Q: What does r²SCAN + T-matrix and Boltzmann transport give for a substitutional Ge impurity at the Al site (GeAl) in α-Al$_2$O$_3$ (defect charge +1, conc. 1E20 cm-3, w/o free-carrier scattering, directional avg.) (remark: this method missed its lab check on dopants that give free carriers)?
A: The κ$_{lat}$ at 300 K with the defects modeled as pure mass disorder is 34.1 W/m·K.

Task: estimate the PBEsol (partly with r²SCAN force constants) + T-matrix and Boltzmann transport result for a substitutional Mo impurity at the Hf site (MoHf) in monoclinic HfO$_2$ (defects of charge +2, no scattering by free electrons or holes, mean over crystal directions) (remark: the same calculation in r2SCAN missed its lab check on dopants that give free carriers; the defect's scattering is probably a little low; the host's anharmonic force constants fit less well than usual).
Answer: lattice thermal conductivity at 300 K for a defect concentration of 1 × 10¹⁷ cm⁻³ 13.1 W/m·K, k$_L$ (300 K, defect conc. 1e18 cm⁻³) 13.1 W/m·K, phononic thermal conductivity at 300 K with 1 × 10¹⁹ defects per cubic centimetre 13.0 W/m·K, lattice heat conductivity for 1 × 10²⁰ defects per cubic centimetre at 300 K 11.8 W/m·K and lattice thermal conductivity κ$_L$ (300 K, 1e21 defects/cm³) 7.54 W/m·K